At the Boltzmann equation in the hybrid HSE06, with W's mass set to 88.9 level, WMoN4 (space group P-6m2) (temperature: 300, grain: 20, mass of: W, mass: 88.9) shows a wave-like tunneling fraction of κ$_{L}$ at 300 K from the HSE06 Boltzmann transport equation with one element's atomic mass altered of 0.04 %, a four-phonon scattering fraction for heat-carrying phonons at 300 K (BTE, HSE06, one element's mass changed) of 0.60 %, a phonon mean free path at 50% cumulative lattice thermal conductivity at 300 K (BTE, HSE06, one element's mass changed) of 225.8 nm, a κ$_{lat}$(300 K) along the a axis from the BTE with HSE06 force constants and mass substitution on one element of 168.04 W/(m·K), a lattice thermal conductivity along the b axis at 300 K from the Boltzmann transport equation in HSE06 with the atomic mass of one element changed of 168.04 W/(m·K) and a lattice thermal conductivity along the c axis at 300 K (BTE, HSE06) with the atomic mass of one element altered of 169.96 W/(m·K). At the Boltzmann equation in the hybrid HSE06, with Ga's mass set to 27 level, calcite-type GaBO$_{3}$ (space group R$\bar{3}$c, rhombohedral) (temperature: 300, mass of: Ga, mass: 27.0) shows a wave-like tunneling fraction of κ$_{L}$ at 300 K from the HSE06 Boltzmann transport equation with one element's atomic mass altered of 2.02 %, a four-phonon scattering fraction for heat-carrying phonons at 300 K (BTE, HSE06, one element's mass changed) of 4.2 %, a phonon mean free path at 50% cumulative lattice thermal conductivity at 300 K (BTE, HSE06, one element's mass changed) of 25.6 nm, a κ$_{lat}$(300 K) along the a axis from the BTE with HSE06 force constants and mass substitution on one element of 25.76 W/(m·K), a lattice thermal conductivity along the b axis at 300 K from the Boltzmann transport equation in HSE06 with the atomic mass of one element changed of 25.76 W/(m·K) and a lattice thermal conductivity along the c axis at 300 K (BTE, HSE06) with the atomic mass of one element altered of 26.20 W/(m·K).